Simulation summary

According to PET-OMAD-S (machine-learned potential), AlY₄As₅ (space group I4/m) (remark: without LO-TO splitting) has a maximum zone-center phonon frequency (no LO-TO splitting) of 212 cm^-1. According to DFT-PBEsol, ZnHgSSe (space group P3m1) (-4.5% biaxial strain in the (10-10) plane) (remark: without LO-TO splitting) has a maximum zone-center phonon frequency (no LO-TO splitting) of 319 cm^-1. At the EAM (force field) level, WTi4 (space group C2/m) (remark: without LO-TO splitting) shows a maximum zone-center phonon frequency (no LO-TO splitting) of 297 cm^-1. At the MACE-MPA-0 (machine-learned potential) level, DyCd₃ (space group Fm3̄m) (remark: not the ground state; without LO-TO splitting) shows a maximum zone-center phonon frequency (no LO-TO splitting) of 127 cm^-1. At the SG4 level, Cu₂Cr (space group I4/mmm) (remark: not the ground state; doubtful; without LO-TO splitting) shows a maximum zone-center phonon frequency (no LO-TO splitting) of 273 cm^-1. At the DFT-PBEsol level, CoW₄Nb₅ (space group P4/mmm) (remark: not the ground state; doubtful; without LO-TO splitting) shows a maximum zone-center phonon frequency (no LO-TO splitting) of 261 cm^-1. According to PET-OMat-S (machine-learned potential), FePb₂SbO₆ (space group Fm3̄m) (remark: not the ground state; without LO-TO splitting) has a maximum zone-center phonon frequency (no LO-TO splitting) of 734 cm^-1. According to DFT-PBEsol, GaFe₅Ge₂ (space group I4/mmm) (remark: without LO-TO splitting) has a maximum zone-center phonon frequency (no LO-TO splitting) of 325 cm^-1. At the SevenNet-0 (machine-learned potential) level, HgAg₂GeS₂Se₂ (space group Fmm2) (remark: without LO-TO splitting) shows a maximum zone-center phonon frequency (no LO-TO splitting) of 327 cm^-1. According to DFT-PBEsol, AgNbGe₂ (space group P4/nmm) (remark: without LO-TO splitting) has a maximum zone-center phonon frequency (no LO-TO splitting) of 248 cm^-1. At the MACE-MPA-0 (machine-learned potential) level, YCoNiAs2 (space group P4/nmm) (remark: without LO-TO splitting) shows a maximum zone-center phonon frequency (no LO-TO splitting) of 275 cm^-1. At the MACE-MPA-0 (machine-learned potential) level, Zn₃Hg₃S₂Se₄ (space group Cm) (remark: without LO-TO splitting) shows a maximum zone-center phonon frequency (no LO-TO splitting) of 270 cm^-1.